{"formula": "CuAu-I ordered InGaAs2", "case": "Be incorporated on the Ga sublattice next to S incorporated on the As sublattice (Be_Ga–S_As), q = 0, mostly random alloy modeled by alternating In/Ga (001) layers", "xc": "r2SCAN meta-GGA", "remark": "such values missed their lab check; one k-point can split like atoms by about 0.3 eV", "initial-state As 3d core-level shift (CLS) in binding energy vs. pristine bulk, mean over 2 atoms 2.9 Å from the defect centre [eV]": -0.24, "defect-induced change in the 3d binding energy of one arsenic atom 3.0 Å from the center of the defect (initial-state model, relative to the perfect crystal) [eV]": -0.25, "initial-state As 3d core-level shift (CLS) in binding energy vs. pristine bulk, mean over 2 atoms 4.2 Å from the defect centre [eV]": 0.05, "initial-state As 3d core-level shift (CLS) in binding energy vs. pristine bulk, mean over 2 atoms 5.4 Å from the defect centre [eV]": 0.09}